First-principles data

Formula	System	Method	Remark	Result
Hf2Si2O5N2 in the amorphous state	reaction Si-N + NH3 → Si-NH2 + H-N of one molecule with one Si-N bond, at one 1.7 Å bond picked as typical, with the attacked Si bonded to 2 O and 2 N, and the leaving N to 3 Si at angles of 122° and 123° to the bond, in the product	r2SCAN+rVV10	a learned potential made the glass; other bonds change too; the attacked bond doesn't fully break	Si(attacked)–N(leaving) distance 1.87 angstrom; separation between the Si under attack and the incoming molecule's N 1.88 angstrom; distance of the transferred hydrogen atom from the molecule's nitrogen atom 3.66 angstrom; distance of the transferred hydrogen atom from the leaving nitrogen atom 1.03 angstrom
Si46N32C26H28 model of a-SiCN:H at 21 at% H	reaction Si-N + HF → Si-F + H-N of one molecule with one Si-N bond, at one 1.79 Å bond picked for a low product, with the attacked Si bonded to 1 H and 3 N, and the leaving N to 3 Si at angles of 89° and 120° to the bond, in the product	r2SCAN+rVV10	the glass is a bond-switching model	Si(attacked)–N(leaving) distance 3.54 angstrom; separation between the Si under attack and the incoming molecule's F 1.62 angstrom; distance of the transferred hydrogen atom from the molecule's fluorine atom 3.91 angstrom; distance of the transferred hydrogen atom from the leaving nitrogen atom 1.03 angstrom
hydrogenated amorphous silicon nitride (SiN:H) with 20% H (modelled as Si44N62H26)	reaction Si-N + H2S → Si-SH + H-N of one molecule with one Si-N bond, at one 1.79 Å bond picked for a low transition state, for a low product and as typical, with the attacked Si bonded to 1 H and 3 N, and the leaving N to 1 H and 2 Si at angles of 109° and 136° to the bond, in the product	r2SCAN+rVV10	the glass is a bond-switching model	Si(attacked)–N(leaving) distance 2.62 angstrom; separation between the Si under attack and the incoming molecule's S 2.15 angstrom; distance of the transferred hydrogen atom from the molecule's sulfur atom 2.73 angstrom; distance of the transferred hydrogen atom from the leaving nitrogen atom 1.02 angstrom
Si3N4 in the amorphous state	reaction Si-N + NH3 → Si-NH2 + H-N of one molecule with one Si-N bond, in the reaction product formed at one typical 1.74 Å bond, where the attacked Si had 4 N ligands and the departing N bound 3 Si at 118° and 124° to that bond	r2SCAN+rVV10	a learned potential made the glass; other bonds change too; the attacked bond doesn't fully break	Si(attacked)–N(leaving) distance 1.84 angstrom; separation between the Si under attack and the incoming molecule's N 1.98 angstrom; distance of the transferred hydrogen atom from the molecule's nitrogen atom 3.43 angstrom; distance of the transferred hydrogen atom from the leaving nitrogen atom 1.05 angstrom
Si2N2O in the amorphous state	reaction Si-N + NH3 → Si-NH2 + H-N of one molecule with one Si-N bond, at one 1.76 Å bond picked for a low transition state, with the attacked Si bonded to 2 O and 2 N, and the leaving N to 3 Si at angles of 116° and 130° to the bond, in the product	r2SCAN+rVV10	a learned potential made the glass	Si(attacked)–N(leaving) distance 3.07 angstrom; separation between the Si under attack and the incoming molecule's N 1.68 angstrom; distance of the transferred hydrogen atom from the molecule's nitrogen atom 2.69 angstrom; distance of the transferred hydrogen atom from the leaving nitrogen atom 1.01 angstrom
Si36N22C28H54 model of a-SiCN:H at 39 at% H	reaction Si-N + H2S → Si-SH + H-N of one molecule with one Si-N bond, at one 1.77 Å bond picked for a low transition state, with the attacked Si bonded to 2 N and 2 C, and the leaving N to 1 H and 2 Si at angles of 116° and 118° to the bond, in the product	r2SCAN+rVV10	the glass is a bond-switching model; the attacked bond doesn't fully break	Si(attacked)–N(leaving) distance 2.14 angstrom; separation between the Si under attack and the incoming molecule's S 2.23 angstrom; distance of the transferred hydrogen atom from the molecule's sulfur atom 2.72 angstrom; distance of the transferred hydrogen atom from the leaving nitrogen atom 1.02 angstrom
amorphous SiOCN with 11% H (modelled as Si40O40N18C10H14)	reaction Si-N + H2 → Si-H + H-N of one molecule with one Si-N bond, at one 1.73 Å bond picked for a low transition state, with the attacked Si bonded to 2 O, 1 N and 1 C, and the leaving N to 3 Si at angles of 107° and 135° to the bond, with the molecule beside it, before it reacts	r2SCAN+rVV10	the glass is a bond-switching model	Si(attacked)–N(leaving) distance 1.73 angstrom; distance of the molecule's attacking hydrogen atom from the attacked silicon atom 3.93 angstrom; distance d(H–H) between the molecule's attacking atom and the atom being transferred 0.75 angstrom; distance of the transferred hydrogen atom from the leaving nitrogen atom 3.92 angstrom
amorphous silicon nitride with excess silicon and 13 at.% incorporated H (SiN:H, simulated as Si52N56H16)	reaction Si-N + H2 → Si-H + H-N of one molecule with one Si-N bond, at one 1.79 Å bond picked for a low transition state, with the attacked Si bonded to 2 N and 2 Si, and the leaving N to 3 Si at angles of 112° and 115° to the bond, in the product	r2SCAN+rVV10	the glass is a bond-switching model; the attacked bond doesn't fully break	Si(attacked)–N(leaving) distance 2.07 angstrom; distance of the molecule's attacking hydrogen atom from the attacked silicon atom 1.56 angstrom; distance d(H–H) between the molecule's attacking atom and the atom being transferred 1.88 angstrom; distance of the transferred hydrogen atom from the leaving nitrogen atom 1.03 angstrom
amorphous SiBCN (hydrogen content 8 at.%, cell composition Si28B24N54C8H10)	reaction Si-N + H2O → Si-OH + H-N of one molecule with one Si-N bond, at one 1.74 Å bond picked as typical, with the attacked Si bonded to 4 N, and the leaving N to 1 B and 2 Si at angles of 116° and 121° to the bond, with the molecule beside it, before it reacts	r2SCAN+rVV10	the glass is a bond-switching model; other bonds change too	Si(attacked)–N(leaving) distance 1.78 angstrom; separation between the Si under attack and the incoming molecule's O 2.19 angstrom; distance of the transferred hydrogen atom from the molecule's oxygen atom 0.99 angstrom; distance of the transferred hydrogen atom from the leaving nitrogen atom 2.39 angstrom